Simulation summary

r2SCAN predicts that a vacant Si site near the interface between a SiO2 overlayer and Si0.5Ge0.5(001) constrained to the in-plane lattice of Si (0.9 Å into the Si0.5Ge0.5 from interface 1, at a site bonded to 1 Ge + 2 O + 1 Si) (remark: one site in one model; one charge is only metastable; the defect moves or rebonds away from this site; the same calculation in HSE06 missed its lab check) has a -1/-2 trap level above the Si0.5Ge0.5 valence band edge of 1.63 eV.